Calculated properties

In2MoS2 [P63/mmc] by r²SCAN -> rms Fermi velocity 11.82 10⁵ m/s, ω_p (E ∥ a) 7.82 eV, ω_p (E ∥ b) 7.82 eV, plasma energy along the c direction 2.91 eV
ScZr3N [Pm-3m] by r²SCAN -> rms Fermi velocity 3.02 10⁵ m/s, ω_p (E ∥ a) 3.37 eV, ω_p (E ∥ b) 3.37 eV, plasma energy along the c direction 3.37 eV
ordered Ga0.2Al0.8 [I4/m] by r²SCAN -> rms Fermi velocity 14.86 10⁵ m/s, ω_p (E ∥ a) 11.41 eV, ω_p (E ∥ b) 11.41 eV, plasma energy along the c direction 11.51 eV
tetragonal GeP [I4mm] by r²SCAN -> rms Fermi velocity 15.11 10⁵ m/s, ω_p (E ∥ a) 9.81 eV, ω_p (E ∥ b) 9.81 eV, plasma energy along the c direction 3.12 eV
ordered Zr0.25Ti0.75 [Pmmn] by r²SCAN -> rms Fermi velocity 2.90 10⁵ m/s, ω_p (E ∥ a) 3.21 eV, ω_p (E ∥ b) 3.32 eV, plasma energy along the c direction 3.27 eV
Mg2SbN [Cmcm] by r²SCAN -> rms Fermi velocity 7.62 10⁵ m/s, ω_p (E ∥ a) 7.52 eV, ω_p (E ∥ b) 1.32 eV, plasma energy along the c direction 4.44 eV
LiAg2Sb [I4/mmm] by r²SCAN -> rms Fermi velocity 7.40 10⁵ m/s, ω_p (E ∥ a) 3.66 eV, ω_p (E ∥ b) 3.66 eV, plasma energy along the c direction 4.57 eV
LiThSb2 [P4/nmm] by r²SCAN -> rms Fermi velocity 6.30 10⁵ m/s, ω_p (E ∥ a) 3.95 eV, ω_p (E ∥ b) 3.95 eV, plasma energy along the c direction 1.60 eV, r2SCAN plasma frequency anisotropy ω_p,max/ω_p,mid 1.0
SrGaO3 [Pm-3m] by r²SCAN -> rms Fermi velocity 2.32 10⁵ m/s, ω_p (E ∥ a) 2.80 eV, ω_p (E ∥ b) 2.80 eV, plasma energy along the c direction 2.80 eV
rock-salt YS [Fm-3m] by r²SCAN -> rms Fermi velocity 9.23 10⁵ m/s, ω_p (E ∥ a) 6.93 eV, ω_p (E ∥ b) 6.93 eV, plasma energy along the c direction 6.93 eV
moncheite (PtTe2) by r²SCAN -> rms Fermi velocity 6.53 10⁵ m/s, ω_p (E ∥ a) 4.39 eV, ω_p (E ∥ b) 4.39 eV, plasma energy along the c direction 4.10 eV
MgTi3N4 [Pm-3m] by r²SCAN -> rms Fermi velocity 6.90 10⁵ m/s, ω_p (E ∥ a) 5.61 eV, ω_p (E ∥ b) 5.61 eV, plasma energy along the c direction 5.61 eV
CuSi2 [Fm-3m] by r²SCAN -> rms Fermi velocity 11.64 10⁵ m/s, ω_p (E ∥ a) 8.84 eV, ω_p (E ∥ b) 8.84 eV, plasma energy along the c direction 8.84 eV
Y3S4 [I4/mmm] by r²SCAN -> rms Fermi velocity 7.39 10⁵ m/s, ω_p (E ∥ a) 4.04 eV, ω_p (E ∥ b) 4.04 eV, plasma energy along the c direction 3.01 eV
ScHf3C4 [R-3m] by r²SCAN -> rms Fermi velocity 5.84 10⁵ m/s, ω_p (E ∥ a) 4.76 eV, ω_p (E ∥ b) 4.76 eV, plasma energy along the c direction 3.68 eV
HgIn3C2 [Pmma] by r²SCAN -> rms Fermi velocity 9.00 10⁵ m/s, ω_p (E ∥ a) 6.49 eV, ω_p (E ∥ b) 6.48 eV, plasma energy along the c direction 0.87 eV